First-principles data

crystal; symmetry; functional; result
ZrV4Ru5; P4/mmm; r2SCAN; "states at the Fermi level per eV per atom of its element (Zr 4d) 0.87; states at the Fermi level per eV per atom of its element (V 3d) 1.17; states at the Fermi level per eV per atom of its element (Ru 4d) 0.49"
YMg2Sn2; P4/mmm; r2SCAN; "states at the Fermi level per eV per atom of its element (Y 4d) 0.69; states at the Fermi level per eV per atom of its element (Sn 5s) 0.059; states at the Fermi level per eV per atom of its element (Sn 5p) 0.33"
FeCo5; Cmmm; r2SCAN; "states at the Fermi level per eV per atom of its element (Fe 3d) 0.36; states at the Fermi level per eV per atom of its element (Co 3d) 0.50"
Sr2CuAu4Zn3; P-4m2; r2SCAN; "states at the Fermi level per eV per atom of its element (Sr 4d) 0.54; states at the Fermi level per eV per atom of its element (Cu 3d) 0.092; states at the Fermi level per eV per atom of its element (Au 5d) 0.063; states at the Fermi level per eV per atom of its element (Zn 3d) 0.006"
HfMoFe; Imma; r2SCAN; "states at the Fermi level per eV per atom of its element (Hf 5d) 0.55; states at the Fermi level per eV per atom of its element (Mo 4d) 0.68; states at the Fermi level per eV per atom of its element (Fe 3d) 0.54"
BaPdIn2; Cmcm; r2SCAN; "states at the Fermi level per eV per atom of its element (Ba 5d) 0.38; states at the Fermi level per eV per atom of its element (Pd 4d) 0.17; states at the Fermi level per eV per atom of its element (In 5s) 0.058; states at the Fermi level per eV per atom of its element (In 5p) 0.47"
La6Ga2ON; Fm-3m; r2SCAN+rVV10; "states at the Fermi level per eV per atom of its element (La 5d) 0.53; states at the Fermi level per eV per atom of its element (La 4f) 0.064; states at the Fermi level per eV per atom of its element (Ga 4s) 0.002; states at the Fermi level per eV per atom of its element (Ga 4p) 0.17; states at the Fermi level per eV per atom of its element (O 2p) 0.022; states at the Fermi level per eV per atom of its element (N 2p) 0.024"
Sr2Au3In6; P-62m; r2SCAN; "states at the Fermi level per eV per atom of its element (Sr 4d) 0.30; states at the Fermi level per eV per atom of its element (Au 5d) 0.060; states at the Fermi level per eV per atom of its element (In 5s) 0.055; states at the Fermi level per eV per atom of its element (In 5p) 0.36"